Calculated properties

DFT (PBEsol) predicts that InAl<sub>3</sub>P<sub>2</sub>As<sub>2</sub> (#160) (under 6 GPa) has a computed E<sub>gap</sub> of 1.02 eV.
DFT-LDA gives stannite-type Cu<sub>2</sub>HgSiTe<sub>4</sub> ((110)-plane biaxial strain: +3%) a lowest zone-center optical phonon frequency (negative if imaginary) of 39.39 1/cm.
DFT-LDA predicts that Zr<sub>4</sub>CSb<sub>2</sub>P (#164) has a mean atomic volume of 18.8 Å³/atom.
DFT (PBEsol) gives SrAl4S7 (C2/c) a computed E<sub>gap</sub> of 2.69 eV.
HSE06 hybrid DFT gives Al<sub>3</sub>AsSb<sub>2</sub> (#119) (ε = +3% along [001], all other strain components zero) a computed E<sub>gap</sub> of 1.52 eV.
rVV10 gives Hf<sub>2</sub>ZrSeTe<sub>5</sub> (#156) (under 8 GPa) a mean atomic volume of 25.8 Å³/atom.
r2SCAN meta-GGA predicts that Ag2Al2S3Se (C2) (remark: doubtful) has a direction-averaged hole mass m<sub>h</sub> (harmonic mean) of 1.160 m_0.
PET-OMAD-S (machine-learned potential) gives ScPd2Mg2 (P-3m1) a mean atomic volume of 19.1 Å³/atom.